Computed values

Al1 Sc1 (Pm3̄m), Ga dopant on an Al site | optB86b-vdW on r²SCAN geometries (remark: not checked against measurements) | solution energy of Ga relative to bulk Ga and bulk Al -0.26 eV
amorphous mixed oxide of indium, gallium and zinc in the atomic proportions 10:1:1, free of defects | LAK on r²SCAN geometries (remark: such values missed their lab check, which had only other elements; a learned potential made the glass) | ¹¹⁵In C_Q magnitude averaged over sites and over 7 quenched models 199 MHz | average absolute indium-115 quadrupole coupling constant C_Q (smallest of 7 quenched samples) 189 MHz | highest per-sample mean magnitude of the ¹¹⁵In nuclear quadrupole coupling constant C_Q across 7 quenched samples 211 MHz | 1σ spread of the average magnitude of the ¹¹⁵In nuclear quadrupole coupling constant (C_Q) over 7 quenched structures 8 MHz
4H-SiC, C self-interstitial adjacent to a Mg dopant on a Si site, lowest-energy structure taken separately for each charge | DFT (r2SCAN) (remark: not checked against measurements) | (-/2-) charge transition level above the VBM 2.08 eV | pressure coefficient of the (-1/-2) transition level relative to the valence band maximum 4 meV/GPa | rate of change with pressure of EC − ET for the (-1/-2) level -1 meV/GPa
amorphous mixed oxide of indium, gallium and zinc in the atomic proportions 2:1:1, O atom (bonded to 3 In and 1 Zn at 1.99 to 2.31 Å), sample 8, generated by quenching, no defect introduced | HSE06 on r²SCAN geometries (remark: such values missed their lab check; a learned potential made the glass) | ¹⁷O quadrupolar coupling constant C_Q -3.28 MHz
Mo1 P1 (P6̄m2), Be diffusion by exchange with a vacancy, substitutional on the P site, paired with V_P | RPBE on r²SCAN geometries (remark: not checked against measurements) | vacancy–solute binding energy, positive for attraction -0.07 eV
the gas-phase protolysis IrCl(CO)3 + H2O2 → Ir(OOH)(CO)3 + HCl | PBE0-D3(BJ)//ωB97X-D3(BJ) (remark: the same calculation in ωB97M-V missed its lab check on transition metals' reaction enthalpies) | ΔHr(T = 298 K) 73.5 kJ mol⁻¹
the reaction Ni(tmeda)(C2H5)Cl* → Ni(tmeda)(C2H4)Cl* + H* on Al-terminated NiAl(100), tmeda: tetramethylethylenediamine | harmonic transition-state theory on optB88-vdW//rev-vdW-DF2 (remark: the same calculation in rev-vdW-DF2 missed its lab check on barriers; a bond is so stretched that an adsorbate may be little more than its pieces; a pose with a barely broken bond is lower; the path may rise further; only an estimate, as no saddle converged) | log₁₀ of the forward rate constant kf (s⁻¹) at 200 °C 11.9 | log₁₀ of the forward rate constant kf (s⁻¹) at 300 °C 12.2 | log₁₀ of the forward rate constant kf (s⁻¹) at 400 °C 12.4
monoclinic HfO₂ (P2₁/c), H in an interstitial position adjacent to a Sn dopant on a Hf site, μ_tot(q = -1) = 0 μB, μ_tot(q = -2) = 1 μB, q = -2 in a metastable atomic configuration | HSE06 + one-dimensional multiphonon theory (remark: one charge is never the lowest (negative U); the pair isn't bound at some charges; from an extrapolated curve; such values missed their lab check badly, and real capture can be far faster) | direct MPE electron capture cross section at 300 K (initial charge -1) 1.8e-17 cm² | direct MPE electron capture cross section at 150 K (initial charge -1) 2.3e-18 cm² | direct MPE electron capture cross section at 450 K (initial charge -1) 5.2e-17 cm² | electron capture coefficient Cn at 300 K by direct multiphonon capture, initial charge state -1 1.6e-10 cm³/s | apparent activation energy for thermally activated electron capture, from σn(T) near 300 K, capture at charge -1 0.07 eV
adsorbate-free Ge(100) with tilted dimers in a p(2×2) arrangement, band of the rock of CH3 bonded to N (the 3rd highest in wavenumber of 4 such; one mode per cell) at the reacting site after the step SiMe3(NMe2) → SiMe3* + NMe2*, 1.3 nm² supercell | r²SCAN+rVV10 (remark: not checked against measurements; the product may have lower forms) | IR intensity per cell from the dynamic dipole normal to the surface 0.0 km/mol
fluorinated α-phase Al₂O₃(0001) with 10.2 F per square nanometre, reaction Al(NMe2)* + F* + HNMe2(g) → Al(NMe2)2* + HF(g) at a top Al atom (originally bonded to 3 F and 3 O), for a reconstructed variant of the surface, lateral cell area 1.37 nm² | rev-vdW-DF2//r²SCAN+rVV10 (remark: not checked against measurements; the surface has many rebuilt forms, and lower ones may exist) | ligand-uptake reaction energy 0.25 eV
gaseous Nb(tBu)F4, name: (tert-butyl)tetrafluoroniobium | ωB97M-V//ωB97X-D3(BJ) | Nb 4d weight in the excess-electron MO of the relaxed anion 76 % | F 2p weight in the excess-electron MO of the relaxed anion 15 % | proportion of the added electron's orbital lying outside the occupied shells of the free atoms at the optimized anion geometry 7 % | r.m.s. radius of the attached electron's orbital in the geometry-optimised anion 1.3 Å
diamond cubic Si (Fd-3m), As on Si's site next to S on Si's site, charge 0, spin 1/2, about Cs symmetry, nucleus: Si with 4 Si at 2.35 to 2.37 Å, 3.75 Å from the atom with the most spin, mean of 2 alike | PBEsol on HSE06 geometries (remark: the cell is far too small for this state) | N↑ − N↓ in the atom's Voronoi cell 0.013 electrons
surface step CH₂C(O)O* + O* → CHC(O)O* + OH* on the (100) face of rhodium | rev-vdW-DF2 (remark: not checked against measurements) | surface reaction energy ΔE, each adsorbate in its own cell 0.15 eV
Hf substituting for one Si atom in the outermost layer of the Si/Ti-terminated C54-TiSi₂(131) surface, crystal axes a, b, c in order of increasing length | BEEF-vdW on rescaled rev-vdW-DF2 geometries (remark: the same calculation in rev-vdW-DF2 missed its lab check on pure metals) | substitutional energy of Hf at the Si site (μ_Hf and μ_Si from the pure solids) 1.20 eV | impurity segregation energy, E(this site) − E(same site type 4.6 Å deep) -0.08 eV
h-BN (P63/mmc), Al on B's site next to N on B's site, at the measured lattice, charge +2, atom: N with 3 N at 1.31 to 1.37 Å, part of the defect | DFT (r2SCAN) | N Bader charge q (ground state) 0.07 e
Ni at the Σ11 (332)[1-10] symmetric tilt grain boundary in fcc Cu, one solute atom per 1.20 nm² | DFT (r2SCAN) (remark: not checked against measurements) | solute segregation energy at the fracture surface, lowest-energy site of both surfaces, relative to a substitutional site in bulk Cu (negative means attraction to the surface) 0.01 eV
gaseous WBr2, name: tungsten dibromide | binary-encounter-Bethe (BEB) theory on G0W0 levels//ωB97X-D3(BJ) (remark: not checked against measurements) | maximum total electron-impact ionization cross section 14.8 Å² | position of the maximum in the electron ionisation cross-section 60 eV
a-InGaZnO₄ (6.9 OH/nm²), band of the skeletal bend at Si bonded to four O (mixed with the skeletal bend at O bonded to C and Si; the lower in wavenumber of 2 such; 5 modes per cell) at the reacting site after the step O-H* + Si(OEt)4 → O-Si(OEt)3* + EtOH, 1.2 nm² supercell | rev-vdW-DF2 (remark: such values missed their lab check in r2SCAN+rVV10; one small patch, and a learned potential made the glass; the product may have lower forms; less sure, as it couples to atoms that were held) | intensity-weighted mean harmonic frequency 375 cm⁻¹
anatase TiO₂ (I4₁/amd), Beᵢ diffusion, path: the lowest for long-range travel, charge +2 | hybrid DFT (HSE06) (remark: not checked against measurements) | migration barrier Em 1.27 eV | activation volume for migration (positive when the barrier increases with pressure) 0.3 Å3 | strain derivative of the migration barrier for biaxial strain in the (001) plane (tensile positive) -142 meV/% | minimum strain derivative of the migration barrier over orientations, uniaxial stress along [100] (tensile strain positive) -82 meV/% | maximum strain derivative of the migration barrier over orientations, uniaxial stress along [100] (tensile strain positive) -31 meV/%
LaAlO₃ glass, reaction Al-O + H2 → Al-H + H-O of one molecule with one Al-O bond, product end of the path, representative 1.78 Å Al–O bond, Al with 4 O, departing O with 2 Al and 1 La at 114° and 122° to the bond | r²SCAN+rVV10 (remark: a learned potential made the glass; other bonds change too) | Al–O distance (attacked atom to leaving atom) 3.34 Å | distance of the molecule's attacking hydrogen atom from the attacked aluminum atom 1.62 Å | distance between the attacking H of the molecule and the transferred H 1.30 Å | O(leaving)–H(transferred) distance 0.99 Å
adsorbed HN(CH₃)₂ on Sc–Si-terminated ScSi(010) (lattice constants ordered c < a < b) | r²SCAN+rVV10//rev-vdW-DF2 (remark: the same calculation in rev-vdW-DF2 missed its lab check) | ΔE_ads (negative for stable adsorption) -1.23 eV | E_f [CH₄(g)/NH₃(g)/H₂(g) reference] 0.88 eV
solid Cr(C7H5F3)(C7H5N) (C7H5F3 has SMILES FC(F)(F)c1ccccc1, C7H5N has SMILES N#Cc1ccccc1), molecular crystal, space group P21/c, Z = 4 in the primitive cell | r²SCAN-D4//rev-vdW-DF2 (remark: the same calculation in rev-vdW-DF2 missed its lab check on differences between like compounds; melting and decomposition are ignored; this method overstates metal-organics' vapor pressures, on average over tenfold) | log10 vapour pressure (Pa) at 25 °C -1.5 | log10 vapour pressure (Pa) at 75 °C 1.0 | log10 vapour pressure (Pa) at 125 °C 2.9 | log10 vapour pressure (Pa) at 175 °C 4.3 | T_sub at a vapor pressure of 1 Torr 376 K
tetragonal GeO₂, Al dopant on a Ge site adjacent to an Al dopant on a Ge site, charge -1, spin 1/2, about Cs symmetry, nucleus: O with 3 Ge at 1.89 to 1.90 Å, 2.66 Å from the atom with the most spin, mean of 2 alike | DD-PBE0 on HSE06 geometries | isotropic ¹⁷O HFCC -2.60 MHz | A_dip(¹⁷O) (A∥ = A_iso + 2A_dip) -4.24 MHz | ¹⁷O quadrupolar coupling constant CQ 7.73 MHz | N↑ − N↓ in the atom's Voronoi cell 0.020 electrons
reaction AlH(CH3)2* → AlH(CH3)* + CH3* on Al/Sc-terminated Al3Sc(111) precovered with 2.5 Me-amd per nm², 2.03 nm² cell, Me-amd: N,N'-dimethylacetamidinate | optB88-vdW//rev-vdW-DF2 (remark: the same calculation in rev-vdW-DF2 missed its lab check on clean surfaces' barriers; the barrier may be too high, as the path starts above the reactants' lowest state; the surface itself rearranges; the layer rearranges into a higher form than its reference, and a lower one may exist) | Ea from the adsorbed reactant 0.72 eV | reverse barrier referenced to the products adsorbed separately 0.57 eV | transition-state energy referenced to the vapour-phase reactant -0.96 eV